crystal; space group; system; method; remark; result
NaAgTa2N4; P1; -; r2SCAN meta-GGA; -; "hole effective mass mh* harmonically averaged over directions 1.358 m_0; energy relative to the I-4 ordering 0.931 meV atom⁻¹"
Cd3Zn2Te4Se; Cm; at 6 GPa; vdW-DF; -; calculated band gap 1.14 eV
SrPtBr6; R-3m; -; PET-OMat-S+D3(BJ) (machine-learned potential); without LO-TO splitting; maximum zone-center phonon frequency (no LO-TO splitting) 217 cm⁻¹
VMoNi8; P4/m; +1.6% uniaxial strain along [100], other dimensions held; r2SCAN meta-GGA; -; "avg. NN distance rNN 2.483 Å; shortest Ni–X distance (X in the first shell) 2.474 Å; longest Ni bond length in the first coordination shell 2.580 Å"
Mg2PbZnTe4; Cm; -; GW (G0W0 from HSE06); -; calculated band gap 1.85 eV
monoclinic lanthanum orthoniobate; -; [100]–[010] shear strain: +1.5%; PET-MAD-S 1.6+D3(BJ) (machine-learned potential); -; "strain energy 0.466 meV atom⁻¹; shearing stress 0.715 GPa"
WFePt6; P4/mmm; -; HISS; -; cell volume per atom 14.8 Å³ per atom
La4ZrN5; I4/m; -; DFT (PBEsol); without LO-TO splitting; maximum zone-center phonon frequency (no LO-TO splitting) 452 cm⁻¹